According to PET-OMAD-S+D3(BJ) (machine-learned potential), Cd₆SeS₃Te₂ (C2) ([100], [010] shear strain component = +2.4%) has an E(ε) − E(0) of 0.932 meV/atom and a τ of 0.446 GPa.
At the Tersoff (force field) level, SiGe (P4₃22) (+2.4% [001] uniaxial strain) shows an E(ε) − E(0) of 4.077 meV/atom and a σ (uniaxial, tension positive) of 2.584 GPa.
At the PET-OMat-S (machine-learned potential) level, CsCl-type VRu ((110)-plane biaxial strain: +3%, cell clamped out of plane) shows an E(ε) − E(0) of 34.83 meV/atom and a mean in-plane normal stress in the tension-positive convention of 12.82 GPa.
According to DFT (r2SCAN), RbLiSnCl₆ (P312) (+1.6% biaxial strain parallel to (0001)) has an E(ε) − E(0) of 1.331 meV/atom and a mean in-plane normal stress in the tension-positive convention of 0.429 GPa.
At the DFT (r2SCAN) level, hexagonal-diamond Ge (P6₃/mmc) (+3% [11̄00] uniaxial strain) shows an E(ε) − E(0) of 7.552 meV/atom and a σ (uniaxial, tension positive) of 3.854 GPa.
At the BEEF-vdW level, HRhS₂ (Pmn2₁) (+1% biaxial strain parallel to (010)) shows an E(ε) − E(0) of 1.506 meV/atom and a mean in-plane normal stress in the tension-positive convention of 1.447 GPa.
According to DFT (LDA), Na₂LaBiTeS₃ (Pm) (+1% [001] uniaxial strain) has an E(ε) − E(0) of 0.506 meV/atom and a σ (uniaxial, tension positive) of 0.561 GPa.
According to SevenNet-l3i5 (machine-learned potential), SnSiO₄ (Cmmm) (-4.5% biaxial strain parallel to (001)) has an E(ε) − E(0) of 41.08 meV/atom and a mean in-plane normal stress in the tension-positive convention of -13.23 GPa.
According to Tersoff (force field), bromellite (BeO) ([11̄00], [112̄0] shear strain component = +2.25%) has an E(ε) − E(0) of 2.137 meV/atom and a τ of 4.109 GPa.
At the DFT (r2SCAN) level, RbPBr₆ (C2/m) (+3% biaxial strain parallel to (001)) shows an E(ε) − E(0) of 2.256 meV/atom and a mean in-plane normal stress in the tension-positive convention of 0.313 GPa.
According to PET-OMat-S+D3(BJ) (machine-learned potential), Mg₄ZnO₅ (I4/mmm) (-1.2% biaxial strain parallel to (001)) has an E(ε) − E(0) of 2.841 meV/atom and a mean in-plane normal stress in the tension-positive convention of -4.123 GPa.
According to revTPSS, Al₃NPAs (Imm2) ((001)-plane biaxial strain: -3%, cell clamped out of plane) has an E(ε) − E(0) of 25.75 meV/atom and a mean in-plane normal stress in the tension-positive convention of -8.481 GPa.
At the rVV10 level, WMo₂S₅Te (P3m1) (-0.5% biaxial strain parallel to (0001)) shows an E(ε) − E(0) of 0.675 meV/atom and a mean in-plane normal stress in the tension-positive convention of -1.119 GPa.
At the DFT (PBEsol) level, Cu₂HgSiSTe₂Se (Cm) ([001], [010] shear strain component = +2.4%) shows an E(ε) − E(0) of 1.092 meV/atom and a τ of 0.613 GPa.
According to DFT (r2SCAN), chalcopyrite ZnGeP₂ (+3.6% biaxial strain parallel to (001)) has an E(ε) − E(0) of 20.55 meV/atom and a mean in-plane normal stress in the tension-positive convention of 4.405 GPa.
At the DFT (LDA) level, InGa2Al3Sb6 (P3m1) (-1% biaxial strain in the (11-20) plane) shows an E(ε) − E(0) of 2.072 meV/atom and a mean in-plane normal stress in the tension-positive convention of -1.154 GPa.
At the DFT (r2SCAN) level, CsTlO₂ (R3̄m) (-1.5% biaxial strain parallel to (0001)) shows an E(ε) − E(0) of 4.839 meV/atom and a mean in-plane normal stress in the tension-positive convention of -2.897 GPa.
According to rVV10, Zr₂SnS₂Se₄ (P3m1) (+2.4% [112̄0] uniaxial strain) has an E(ε) − E(0) of 4.298 meV/atom and a σ (uniaxial, tension positive) of 2.224 GPa.
According to PET-OMat-S (machine-learned potential), Cd₄MgZnSe₅Te (Cm) (-3% biaxial strain parallel to (001)) has an E(ε) − E(0) of 10.62 meV/atom and a mean in-plane normal stress in the tension-positive convention of -1.971 GPa.
According to SevenNet-0 (machine-learned potential), Na₃Ag₂AuF₆ (C2/m) (+1.6% biaxial strain parallel to (001)) has an E(ε) − E(0) of 0.909 meV/atom and a mean in-plane normal stress in the tension-positive convention of 0.498 GPa.
At the Stillinger-Weber (force field) level, CdZn5SSe5 (Cm) (+3.6% shear strain between [001] and [010]) shows an E(ε) − E(0) of 2.905 meV/atom and a τ of 1.117 GPa.
At the CHGNet 0.3.0 (machine-learned potential) level, Cs₃Ag₂Cl₂Br₃ (I4/mmm) (+1% [110] uniaxial strain) shows an E(ε) − E(0) of 0.250 meV/atom and a σ (uniaxial, tension positive) of 0.205 GPa.
At the DFT (r2SCAN) level, rhombohedral perovskite KNbO₃ (ε = +4.5% along [112̄0], all other strain components zero) shows an E(ε) − E(0) of 15.82 meV/atom and a σ (uniaxial, tension positive) of 8.427 GPa.
According to DFT (PBEsol), ScGaAl₂N₄ (P4̄2m) (+1.5% biaxial strain parallel to (001)) has an E(ε) − E(0) of 2.982 meV/atom and a mean in-plane normal stress in the tension-positive convention of 2.740 GPa.